Computed values

Ta(CH3)F4 on Al-terminated Al3Ta(110) was studied in rev-vdW-DF2 (remark: some starts fell apart, so it may be short-lived), where its shortest bond from adsorbate Ta to surface Ta equals 2.75 Å, its shortest bond from adsorbate Ta to surface Al equals 3.00 Å, its shortest bond from adsorbate F to surface Al equals 1.80 Å, its Ta-C bond length within the adsorbate equals 2.19 Å, its longest C-H bond length within the adsorbate equals 1.11 Å and its longest Ta-F bond length within the adsorbate equals 2.20 Å.
Within DD-r2SCAN, the Pb_{Si} defect in β-Si3N4 (N↑ − N↓ equivalent to 0 μB at q = 0 and 1 μB at q = -1) (remark: one charge is never the lowest (negative U); such values missed their lab check) is found to have an emission width at 0 K (electron capture at charge 0) of 0.60 eV and an emission width at 0 K (hole capture at charge -1) of 0.61 eV.
Within harmonic transition-state theory on r2SCAN+rVV10//rev-vdW-DF2, the reaction NH3* + F* → NH2* + HF* on Mo(110) precovered with 7.1 F per nm² (1.12 nm² surface supercell) (remark: the same calculation in rev-vdW-DF2 missed its lab check on clean surfaces' barriers; the layer rearranges into a higher form than its reference, and a lower one may exist; an adsorbed state may be short-lived) is found to have a log10 of the backward rate constant in s⁻¹ (300 °C, per site at unit coverages) of 12.6.
Within PW6B95-D3(BJ)//ωB97X-D3(BJ), the gas-phase reaction HfI4 + cyclo[NHSiH2NHSiH2] → Hf(cyclo[NSiH2NHSiH2])I3 + HI (second reactant: a molecular model of a silazane ring of two Si; surface modeled: silicon nitride) (remark: not checked against measurements; a structure keeps a stray imaginary mode) is found to have a reaction enthalpy at 298 K of 27.3 kJ/mol.